Calculated properties

When K2O [P4/nmm] is calculated with r2SCAN, the calculated least direct gap is 2.52 eV.